DFT results

Sr<sub>5</sub>Si<sub>4</sub> (space group No. 12) by r2SCAN (remark: metallic, and in good metals electrons carry most of the heat) → bulk/shear modulus ratio 1.42, compressional wave velocity 4.60 km/s, transverse acoustic velocity 2.77 km/s, Debye sound velocity v<sub>D</sub> 3.06 km/s, Debye characteristic temperature 295 K, κ<sub>ph</sub>,min 0.59 W/m·K
ScNi<sub>2</sub>Ge<sub>2</sub>Si (space group No. 139) by r2SCAN (remark: metallic, and in good metals electrons carry most of the heat) → bulk/shear modulus ratio 2.15, compressional wave velocity 5.89 km/s, transverse acoustic velocity 3.15 km/s, Debye sound velocity v<sub>D</sub> 3.52 km/s, Debye characteristic temperature 425 K, κ<sub>ph</sub>,min 1.1 W/m·K
InHf<sub>3</sub>N<sub>2</sub> (space group No. 194) by r2SCAN (remark: metallic, and in good metals electrons carry most of the heat) → bulk/shear modulus ratio 1.57, compressional wave velocity 5.21 km/s, transverse acoustic velocity 3.06 km/s, Debye sound velocity v<sub>D</sub> 3.39 km/s, Debye characteristic temperature 409 K, κ<sub>ph</sub>,min 1.0 W/m·K
Rb<sub>3</sub>ScAs<sub>2</sub> (space group No. 72) by r²SCAN+rVV10 → bulk/shear modulus ratio 1.96, compressional wave velocity 3.03 km/s, transverse acoustic velocity 1.67 km/s, Debye sound velocity v<sub>D</sub> 1.86 km/s, Debye characteristic temperature 168 K, κ<sub>ph</sub>,min 0.32 W/m·K